DFT results

With PBEsol, we obtain for T2-MgAl2C2 (P-3m1) (-1.2% biaxial strain in the (0001) plane) a me* of 0.35 m₀.